First-principles data

Q: What does r2SCAN+SOC give for LaZn2HgSi (I4mm)?
A: The E_f is -0.5 eV atom⁻¹.

Task: estimate the rev-vdW-DF2 result for ZnSn3 (I4/mmm).
Answer: E_f 0.1 eV atom⁻¹